Simulation summary

orthorhombic ordered RbBr₀.₇₅I₀.₂₅ [Cmmm]
functional: HSE06
calculated E_g: 4.94 eV

rhombohedral Cd₃HgS₂Se₂ [R3m], +3% (101̄0) biaxial strain
functional: HSE06
calculated E_g: 0.91 eV

InGa3P4 [Pmm2]
functional: PET-OMat-S (machine-learned potential)
V/N: 22.2 Å³/atom

tetragonal cadmium sulphide [P4₂/mnm]
functional: PET-MAD-S 1.6 (machine-learned potential)
orientation-averaged phonon thermal conductivity at 300 K: 4.687 W/(m K)
300 K lattice thermal conductivity (LTC) transverse to the c axis: 4.406 W/(m K)
κ_L,c(300 K): 5.248 W/(m K)
mean κ_lat of the monoisotopic crystal at T = 300 K: 4.788 W/(m K)
experiment: CdS (greenockite, P63mc): thermal conductivity 14 W/(m K) (in the basal plane); CdS (wurtzite, P63mc): thermal conductivity 0.16 W/(cm K), or 16 W/(m K) (298 K), thermal conductivity 0.2 W/(cm K) (along c)

monoclinic Th₃Te₃H₃IBr₂ [Cm]
functional: rVV10
remark: doubtful: two programs disagree under rVV10
CBM effective mass: 2.49 mₑ

orthorhombic ordered AlAs₀.₆Sb₀.₄ [Imm2]
functional: r2SCAN
CBM effective mass: 0.33 mₑ

SrRhF6 [R-3]
functional: PBEsol
V/N: 17.0 Å³/atom

orthorhombic Pt₂AgZn [Pmm2]
functional: SevenNet-0 (machine-learned potential)
lowest zone-center optical phonon frequency (negative if imaginary): 37.18 1/cm